Simulation summary

Task: estimate the ωB97M-V//PBE0-D3(BJ) result for the gas-phase reaction Al(OEt)3 → Al(OEt)2 + OEt (remark: not checked against measurements).
Answer: bond dissociation enthalpy (BDE) at 298 K 481.3 kJ/mol, ΔGr at 298 K and 1 bar 420 kJ/mol, ΔGr at 500 K and 1 bar 376 kJ/mol and ΔGr at 700 K and 1 bar 331 kJ/mol

Q: What does r²SCAN give for In_Ga at the (10-10) IDB* inversion domain boundary in GaN (P63mc) (net charge 0 e) (remark: not checked against measurements)?
A: The E_seg at the site nearest the fault plane, negative for binding is 0.022 eV and the segregation energy at the lowest-energy site near the fault (negative = bound) is -0.008 eV.